Computed values

| crystal | space group | case | functional | remark | defect formation enthalpy ΔHf [eV] |
|---|---|---|---|---|---|
| BaLaO | #129 | neutral lanthanum-on-barium antisite defect (La(Ba)), 24-atom cell, from the pure elements | HSE | doubtful: it includes the strain energy of another functional's geometry | 0.77 |
| La2Hf3O9 | I23 | neutral Hf vacancy, 28-atom cell, from the pure elements | SevenNet-l3i5 (machine-learned potential) | - | 14.47 |
| CoAgAl2 | #225 | neutral aluminum-on-silver antisite defect (Al(Ag)), 32-atom cell, from the pure elements | PET-OMat-S (machine-learned potential) | - | 0.09 |
| ordered In0.5Ga0.5BAs2 | #1 | neutral gallium-on-indium antisite defect (Ga(In)), 32-atom cell, from the pure elements | SevenNet-l3i5 (machine-learned potential) | - | -0.47 |
| Zn3Ga3Al | #148 | neutral interstitial helium atom (He(i)), 28-atom cell, from the pure elements | r²SCAN+SOC | doubtful: it includes the strain energy of another functional's geometry | 1.88 |
| Sc2MnPt9 | #123 | neutral missing platinum atom (v(Pt)) (site 4 of 4), 24-atom cell, from the pure elements | DFT-LDA | doubtful: it includes the strain energy of another functional's geometry | 2.33 |
| In5Ga2P4As3 | #8 | neutral missing arsenic atom (v(As)) (next to 1 Ga and 3 In), 42-atom cell, from the pure elements | HSE | doubtful: it includes the strain energy of another functional's geometry | 3.03 |
| MgZn5SeTe5 | #156 | neutral zinc self-interstitial (Zn(i)), 36-atom cell, from the pure elements | GGA-PBEsol | - | 1.72 |
| BaMg11Zn | C2/m | neutral Ba vacancy, 52-atom cell, from the pure elements | r²SCAN+SOC | doubtful: it includes the strain energy of another functional's geometry | 2.80 |
| ordered Sr0.5Ca0.5Ga2O4 | #44 | neutral missing oxygen atom (v(O)) (site 2 of 3), 28-atom cell, from the pure elements | HSE | - | 3.83 |
| CoCN2 | P63/mmc | neutral N vacancy, 32-atom cell, from the pure elements | r²SCAN+rVV10 | doubtful: it includes the strain energy of another functional's geometry | 0.29 |
| NbCoNiAl | F-43m | neutral Al-on-Ni antisite, 32-atom cell, from the pure elements | optB88-vdW | doubtful: it includes the strain energy of another functional's geometry | 0.68 |
| ordered Ta0.75Nb0.25Co3 | #187 | neutral missing tantalum atom (v(Ta)) (site 1 of 2), 48-atom cell, from the pure elements | r²SCAN | doubtful: the cells may be in different spin or electronic states, so their differences needn't come from the stated change | 1.96 |
| Ba3MnSn2O9 | #164 | neutral missing tin atom (v(Sn)), 30-atom cell, from the pure elements | HSE | doubtful: it includes the strain energy of another functional's geometry | 10.28 |
| VB2F8 | #12 | neutral interstitial lithium atom (Li(i)), 33-atom cell, from the pure elements | HSE06+D3(BJ) | doubtful: it includes the strain energy of another functional's geometry | 0.22 |
| Sc4IrPd3 | #123 | neutral missing scandium atom (v(Sc)) (next to 8 Pd and 6 Sc), 32-atom cell, from the pure elements | r²SCAN | doubtful | 2.40 |
| MnB2TiO6 | R-3 | neutral H interstitial, 40-atom cell, from the pure elements | r²SCAN | - | 1.35 |
| Mg2Ge3O8 | #186 | neutral interstitial lithium atom (Li(i)), 26-atom cell, from the pure elements | SevenNet-0 (machine-learned potential) | - | -1.16 |
| Cu2HgBr3I | P1 | neutral Br-on-I antisite, 35-atom cell, from the pure elements | r²SCAN | - | -0.18 |
| Y2Pd6B | #225 | neutral palladium-on-yttrium antisite defect (Pd(Y)), 36-atom cell, from the pure elements | PET-OMat-S (machine-learned potential) | - | 2.42 |
| NbTi5C6 | P-3m1 | neutral O interstitial, 48-atom cell, from the pure elements | GGA-PBEsol | - | 2.11 |
| Ti2VO6 | #136 | neutral missing oxygen atom (Va(O)) (site 1 of 2), 36-atom cell, from the pure elements | GGA-PBEsol | - | 3.72 |
| ordered CdS0.375Se0.375Te0.25 | #6 | neutral missing selenium atom (v(Se)) (site 1 of 2), 32-atom cell, from the pure elements | vdW-DF2 | doubtful: it includes the strain energy of another functional's geometry | 1.44 |
| PdNiCu | I4mm | neutral Cu vacancy, 27-atom cell, from the pure elements | HSE | doubtful: it includes the strain energy of another functional's geometry | -0.48 |